HfO2/SiO2/Si0.75Ge0.25(001) (channel strained to Si), Hf atom (bonded to 6 O at 1.95 to 2.49 Å; 0.8 Å into the amorphous SiO2 from the SiO2/HfO2 interface nearest the channel's lower face) in a stack by HSE06 ΔSCF (remark: atoms' shifts narrowly missed their lab check; one small model of the interface; the alloy is an ordered stand-in; a final state kept from drawing electrons into an empty level; the frozen core made Hf's shifts 21% too large in test molecules; includes this model's interface dipole) => core-level Hf 4f binding-energy shift (relative to the mean line inside the amorphous HfO2) 0.48 eV
zinc-blende GaAs (F-43m), Fe on Ga's site by hybrid DFT (HSE06) (remark: unreliable, as a larger cell changes the relaxation energy greatly; this method missed its lab check on levels) => relaxation energy (electron capture at charge 0) 0.10 eV
amorphous oxide with a metal composition of In:Ga:Zn = 10:1:1, mean spectrum of 8 random O atoms, melt-quench model no. 5, without defects, 1 eV smearing, energy calibration from the experimental ZnO peak position by r2SCAN with half a core hole (remark: not checked against measurements; a learned potential made the glass) => peak cross-section of the O K-edge absorption (1st of 2 peaks) 1.13 Mb, peak cross-section of the O K-edge absorption (2nd of 2 peaks) 0.87 Mb
titanium interstitial in amorphous Si4O5N2, charge state q = +3, electron chemical potential at midgap, average over the cells' most stable sites by DFT (r2SCAN) (remark: not checked against measurements; a learned potential made the glass) => solution energy (against bulk Ti) 3.67 eV, solution energy (against a free Ti atom) -0.98 eV
amorphous ternary oxide containing gallium and zinc in a mole ratio of 1 to 2, Zn atom (with a share of the trapped electrons; neighbours O at 1.97, 2.02 and 2.18 Å; nearest metal Zn at 2.45 Å; 1.6 Å from the defect) at an O vacancy with one H 3.9 Å away (charge -1; as H on metal; the missing O was bonded to 1 Ga and 3 Zn; the metals nearest to the vacant site are Zn at 1.5 Å, Zn at 1.6 Å, Zn at 1.8 Å, Zn at 2.0 Å and Zn at 3.3 Å) by r2SCAN ΔSCF (remark: not checked against measurements; a learned potential made the glass; metals trap two of the electrons, and in HSE06 such forms are almost never as stable as charge +1; without the cell's charged background, about 0.2 eV higher per unit of positive charge) => core-level Zn 2p binding-energy shift (relative to its element's mean in the defect-free film) 0.25 eV
amorphous ternary oxide containing gallium and zinc in a mole ratio of 1 to 1, Ga atom (bonded to 4 O; to 5 O without the defect; 2.12 Å from the defect) at an O vacancy (charge +2; the missing O was bonded to 1 Ga and 3 Zn; nearest metals Ga at 2.1 Å, Zn at 2.2 Å, Zn at 2.3 Å, Zn at 2.4 Å and Zn at 3.7 Å) by DFT (r2SCAN) (remark: such values missed their lab check; a learned potential made the glass) => quadrupole coupling C_Q of ⁷¹Ga 30.6 MHz, field-gradient asymmetry η 0.04
the reaction Al(N(CH3)2)2(Cp)* → Al(N(CH3)2)2* + (Cp)* on Al/Ru-terminated RuAl(110) by optB88-vdW//rev-vdW-DF2 (remark: this method puts whole depositions too far uphill; an adsorbate's ring lies on the surface, and has nearly left its metal) => reaction energy (each species adsorbed separately) 0.26 eV
Si3H8 adsorbed on Si-terminated IrSi(011) (axes b < a < c) precovered with 7.6 Si per nm², 1.57 nm² cell by rev-vdW-DF2 => Si-H bond length within the adsorbate 1.50 Å, Si-Si bond length within the adsorbate 2.36 Å
monoclinic ZrO2, (F_O–Ti_Zr) defect complex, lowest-energy structure taken separately for each charge by DD-r2SCAN (remark: not checked against measurements) => lowest principal value of the elastic dipole (positive if it expands the crystal) (charge +1, Fermi level at the valence band top) -12.8 eV, middle principal value of the elastic dipole (positive if it expands the crystal) (charge +1, Fermi level at the valence band top) -5.8 eV, highest principal value of the elastic dipole (positive if it expands the crystal) (charge +1, Fermi level at the valence band top) -4.8 eV
rhombohedral BaTiO3, Mo_i center, at the chemical-potential limit giving the lowest formation energy, Δμ(Mo) = 0 eV (elemental reference) by r2SCAN with HSE06 band edges (remark: a lower state may be missing; not checked against measurements) => formation energy with Fermi level at valence band top (charge +2) 0.36 eV, formation energy with Fermi level at valence band top (charge +1) 3.34 eV, formation energy with Fermi level at valence band top (charge 0) 7.07 eV
the reaction Pt(CH3)3(Cp)* → Pt(CH2)(CH3)2(Cp)* + H* on Si-terminated PtSi(011) (axes b < a < c) precovered with 3.8 CH3 per nm², 1.58 nm² cell by RPBE//rev-vdW-DF2 (remark: it binds differently on the clean surface) => energy of the transition state less that on the clean surface, both relative to the gas 0.52 eV
gaseous LaEt2(NH2)⁻, doublet, anion of: amidodiethyllanthanum by ωB97X-D3(BJ) => La-C distance (center to ligand) 2.548 Å, La-N distance 2.343 Å, C-La-C angle 111 degrees, smallest C-La-N angle 103 degrees, largest C-La-N angle 111 degrees
Nb7B4C4 (Immm), crystal structure from r²SCAN, cell edges a, b, c in order of increasing length by hybrid DFT (HSE06) => product ρλ of resistivity and mean free path (constant mean free path, along a) 13.8 ×10⁻¹⁶ Ω m², product ρλ of resistivity and mean free path (constant mean free path, along b) 16.6 ×10⁻¹⁶ Ω m², product ρλ of resistivity and mean free path (constant mean free path, along c) 60.1 ×10⁻¹⁶ Ω m², product ρλ of resistivity and mean free path (constant mean free path, from the conductivity's mean over directions) 20.1 ×10⁻¹⁶ Ω m²
gas-phase insertion reaction of SiF2 with SiH(CH3)3 giving CH3SiH(CH3)SiF2CH3 by PW6B95-D3(BJ)//ωB97X-D3(BJ) => reaction enthalpy at 298 K -134.3 kJ/mol
solid Se2Cl2, molecular crystal, space group P21/c, 4 formula units per primitive cell by rev-vdW-DF2 (remark: this method missed its lab check on differences between like compounds; probably too high, as the crystal has no thermal expansion or disorder; the crystal's bond lengths may be wrong, to judge by measurements) => sublimation entropy at 298 K and 1 bar 182 J/(mol K)
amorphous ternary oxide containing indium and zinc in a mole ratio of 2 to 1, In atom (with a share of the trapped electrons; neighbours O at 2.12, 2.19, 2.23 and 2.30 Å; nearest metal In at 2.84 Å; 4.78 Å from the defect) at an O vacancy holding one H (charge -1; as H on metal; the missing O was bonded to 4 In; nearest metals In at 2.0 Å, In at 2.2 Å, In at 2.3 Å, In at 2.6 Å and Zn at 3.5 Å) by LAK ΔSCF on r2SCAN geometries (remark: not checked against measurements; a learned potential made the glass; it may ionize in a larger cell; metals trap two of the electrons, and in HSE06 such forms are almost never as stable as charge +1; without the cell's charged background, about 0.2 eV higher per unit of positive charge) => core-level In 3d binding-energy shift (relative to its element's mean in the defect-free film) -0.32 eV
clean Ni(111), band of the symmetric Ni-Cl stretch of Cl bonded to three Ni (mixed with the motion of the slab's own bonds; one mode per cell) at the reacting site after the step MoO2Cl2 → MoO2Cl* + Cl*, 0.8 nm² surface cell by rev-vdW-DF2 (remark: not checked against measurements; the product may have lower forms) => infrared intensity (per cell, field normal to the surface) 0.5 km/mol
neutral complex [MoO(C2H3O2)(OH)2(H2O)2] in water, octahedral, doublet, ligand bound by 1 carboxyl O; ligand, in any protonation state: acetate by ωB97M-V/SMD//B3LYP-D4 with 12 explicit outer waters => total intrinsic atomic orbital charge on the outer waters 0.15 e
Pca2_1 ZrO2:(Y,Gd) with 3.12% Y and 3.12% Gd on the cation sublattice and 1.56% charge-compensating V_O on the O sublattice, zero stress, one Zr30YGdO63 SQS supercell, coherent switching, oxygen moving across the cation planes, Pbcm pathway by DFT (LDA) (remark: not checked against measurements) => switching barrier 132.1 meV per formula unit, energy of the reversed state relative to the start, with the dopants left in place 2.2 meV per formula unit, spontaneous polarization (half the charge switched along c) 66.6 μC/cm²
OH/NH-terminated β-Si3N4(0001) (6.0 OH/nm², 6.0 NH/nm²), etch step (*N)SiF3 + HF(g) + H2O(g) → *NH + H2O(g) + SiF4(g) (HF breaking the last Si-N back bond, with H2O as the proton's relay; once the site has reacted with 2 HF), cell area 1.50 nm² by transition-state theory on rev-vdW-DF2//r2SCAN+rVV10 (remark: r2SCAN+rVV10 missed its lab check on barriers; the adsorbed state has already changed a bond; the reference surface relaxed to a lower form; the surface is metastable, as it has a lower form) => log10 of the rate constant of crossing the barrier in s⁻¹ (from the adsorbed state, 25 °C) -7.3, log10 of the rate constant of crossing the barrier in s⁻¹ (from the adsorbed state, 250 °C) 0.8, log10 of the rate constant of crossing the barrier in s⁻¹ (from the adsorbed state, 600 °C) 5.1
t-phase Hf0.5Zr0.5O2 (P42/nmc) with 6.25% Mg (cation-site basis) and 3.12% compensating O vacancies (O-site basis), on a (111) polar-phase template at +2% epitaxial strain, in its own energetically favored orientation, one Hf15Zr15Mg2O62 quasirandom configuration by DFT (LDA) (remark: the same calculation in r2SCAN+rVV10 missed its lab check; the tetragonal cell is distorted, and is tetragonal only on average) => energy relative to the polar Pca21 film -21.0 meV per formula unit
Ge(100)-(2×1), with one OH and one H on each dimer, and every OH on the same side of the row, etch step (*Ge)2(*GeH)Ge(OH) + HCl(g) → (*Ge)2GeCl(OH) + *GeH2 (HCl breaking the Ge-Ge dimer bond), at the Ge that starts bonded to O at 1.80, Ge at 2.44, Ge at 2.45 and Ge at 2.51 Å, whose 2.51 Å bond breaks, 1.28 nm² cell by RPBE//r2SCAN+rVV10 (remark: not checked against measurements; a proton is already shared or passed in the adsorbed state) => adsorption energy before reaction (negative if bound) -0.14 eV
gas-phase dissociative ionization e⁻ + IrCp(CO)(NCMe) → IrCp(NCMe) + CO⁺ + 2 e⁻, NCMe: acetonitrile by r2SCAN-D4//ωB97X-D3(BJ) (remark: not checked against measurements) => thermochemical threshold energy at 0 K 15.82 eV
Sn_In with added F near the a-HfO2/a-In2O3 interface, within non-crystalline In2O3, 0.3 Å from interface no. 1 by hybrid DFT (HSE06) (remark: one site in one model; the glass itself may hold the carrier; includes a wider rearrangement of the stack; involves a charge at which the stack's own anions bond to each other; its depth differs with its charge; this method missed its lab check) => transition level above valence band of amorphous In2O3 (+2/0) 1.14 eV
F-terminated α-Al2O3(0001) (15.3 F/nm²), ligand transfer F* + AlCl2(CH3) → Cl* + AlFCl(CH3), which hands Cl to a top Al atom (originally bonded to 3 O and 3 F), 1.37 nm² supercell by rev-vdW-DF2//r2SCAN+rVV10 (remark: r2SCAN+rVV10 missed its lab check on barriers; a surface atom is also pulled from its site) => activation barrier (from the adsorbed state) 1.43 eV, transition-state energy (relative to the separated reactants) 1.10 eV, reverse barrier (from the adsorbed products) 0.41 eV
perovskite BaTiO3 with 1 In for Ti and 1 F for O in 8 formula units, lowest arrangement found, stress-free, space group P1, pseudocubic axes a ≤ b ≤ c by PBEsol on r2SCAN+rVV10 geometries (remark: not checked against measurements) => mean Born effective charge of In along a 4.19 e, mean Born effective charge of In along b 4.23 e, mean Born effective charge of In along c 4.23 e, mean Born effective charge of O along a -2.94 e, mean Born effective charge of O along b -2.86 e, mean Born effective charge of O along c -2.74 e
gas-phase ligand-exchange reaction MoI4 + SiH3N(CH3)2 → Mo(N(CH3)2)I3 + SiH3I by transition-state theory with Eckart tunneling on ωB97M-V//ωB97X-D3(BJ) (remark: not checked against measurements) => log10 of the rate constant in cm³ molecule⁻¹ s⁻¹ (100 °C, high-pressure limit) -19.1, log10 of the rate constant in cm³ molecule⁻¹ s⁻¹ (200 °C, high-pressure limit) -18.4, log10 of the rate constant in cm³ molecule⁻¹ s⁻¹ (300 °C, high-pressure limit) -17.9, log10 of the rate constant in cm³ molecule⁻¹ s⁻¹ (400 °C, high-pressure limit) -17.5
the gas-phase dissociation FeCpEt(CO)2 → FeCp(CO)2 + C2H5 by ωB97M-V//ωB97X-D3(BJ) (remark: not checked against measurements) => bond dissociation energy at 0 K 1.67 eV
Co at the Pd site of monolayer PdS2 in the pentagonal phase (free-standing) by r2SCAN+rVV10 with spin–orbit coupling (remark: such values missed their lab check) => transition level above valence band (0/-1) 1.83 eV, transition level below conduction band (0/-1) -0.42 eV, transition level relative to the vacuum level (0/-1) -3.91 eV
(110) facet of ZnF2, ligand transfer F* + SiCl4 → Cl* + SiFCl3, which hands Cl to a top Zn atom (originally bonded to 5 F), 1.65 nm² supercell by r2SCAN+rVV10 (remark: not checked against measurements) => energy of the most strongly bound state found (relative to the separated reactants) -1.69 eV, reaction energy (from the most strongly bound state found to the separated products) 0.89 eV
amorphous In-Ga-Zn oxide (In:Ga:Zn = 4:1:1), O atom (bonded to 2 In and 1 Zn at 1.94 to 2.13 Å), defect-free, quenched sample 5 by LAK on r2SCAN geometries (remark: such values missed their lab check; a learned potential made the glass; the sign means little, as η is near 1) => quadrupole coupling C_Q of ¹⁷O 4.42 MHz
BN (F-43m), Si on B's site next to Si on B's site, charge +1, spin 1/2, about C2v symmetry, nucleus: N with 4 B at 1.57 to 1.59 Å, 2.98 Å from the atom with the most spin, mean of 2 alike by hybrid DFT (HSE06) => principal ¹⁴N hyperfine value (smallest in size) 9.19 MHz, principal ¹⁴N hyperfine value (middle in size) 9.21 MHz, principal ¹⁴N hyperfine value (largest in size) 9.82 MHz, core-polarization part of the isotropic ¹⁴N hyperfine coupling 0.21 MHz